DFT results

With scalar-relativistic CCSD(T), we obtain for a two-atom system of uncharged S and Ca in free space (lowest electronic state found, classical scattering by the repulsive part of the potential, by centre-of-mass energy) (remark: not checked against measurements; less sure, as one determinant describes the pair poorly) a diffusion cross section at 100 eV of 3.40 Å², a diffusion cross section at 300 eV of 1.97 Å², a diffusion cross section at 1000 eV of 0.867 Å² and a diffusion cross section at 3000 eV of 0.377 Å².
Calculations on NH3 adsorbed on a full inhibitor layer of butanethiol (bound by BuSH → C4H9S* + ½ H2; 5.7 per nm²) on clean (0001) surface of ruthenium (1.57 nm² cell) with rev-vdW-DF2//r2SCAN+rVV10 (remark: r2SCAN+rVV10 missed its lab check on layers' densities and losses; includes a rearrangement of the surface) yield a molecular adsorption energy (negative if bound) of 0.02 eV.
Calculations on the gas-phase ion-pair formation e⁻ + HfCl2(OEt) → HfCl(OEt)⁺ + Cl⁻ + e⁻ with CCSD(T)//ωB97X-D3(BJ) (remark: not checked against measurements) yield a thermochemical onset at 0 K of 8.39 eV.
With B2GP-PLYP-D3(BJ)//ωB97X-D3(BJ), we obtain for the gas-phase bond fission of MoFCl yielding MoCl + F (remark: not checked against measurements) a 0 K bond dissociation energy of 5.10 eV.